## CHf2In MAX phase
vdW-DF-cx results
density of states within about 0.4 eV of the Fermi level: 0.277 states/eV per atom

## CoNi3Si8 [Pmmm, orthorhombic], neutral Co-on-Ni antisite defect (site 1 of 2), 24-atom host supercell
PBEsol results
density of states within about 0.4 eV of the Fermi level: 0.171 states/eV per atom

## WC-type NW, Sb substituting for W, dopant: Sb, 25%
LDA results
density of states within about 0.4 eV of the Fermi level: 0.357 states/eV per atom

## rutile O2Ru, neutral O-site vacancy, 24-atom host supercell
optB88-vdW results
density of states within about 0.4 eV of the Fermi level: 0.679 states/eV per atom

## Ge5Sn7 [Pmm2, orthorhombic], As substituting for Ge (site 4 of 5), dopant: As, 20%
rev-vdW-DF2 results
density of states within about 0.4 eV of the Fermi level: 0.175 states/eV per atom

## delta′-NNb
PBEsol results
density of states within about 0.4 eV of the Fermi level: 0.217 states/eV per atom

## FePdSi4 [R-3m, rhombohedral]
PBEsol results
density of states within about 0.4 eV of the Fermi level: 0.409 states/eV per atom

## CsI3Tl [Pm-3m, cubic]
PBE results
density of states within about 0.4 eV of the Fermi level: 0.262 states/eV per atom

## NbSSe [Pm]
r2SCAN results
remark: doubtful
density of states within about 0.4 eV of the Fermi level: 0.585 states/eV per atom

## Ge6SiSn [P3m1, trigonal], B substituting for Si, 1 in every 4 substituted
revPBE results
remark: doubtful
density of states within about 0.4 eV of the Fermi level: 0.086 states/eV per atom

## Fe2Co3Ni3 [P4mm]
PBE results
density of states within about 0.4 eV of the Fermi level: 0.860 states/eV per atom
spin polarisation near the Fermi level: -49.52 %
largest spin moment on one atom: 2.682 μB

## Si5Sn [P-3m1, trigonal], P substituting for Si (site 3 of 5), dopant: P, 10%
rev-vdW-DF2 results
density of states within about 0.4 eV of the Fermi level: 0.134 states/eV per atom